cubic TiTaCr4 (F-43m), +2% biaxial strain in the (110) plane, other dimensions held by HSE03+SOC -> density of states within about 0.2 eV of the Fermi energy 0.458 states/eV per atom, E_strain 17.50 meV per atom, average in-plane normal stress (+ tensile, − compressive) 10.10 GPa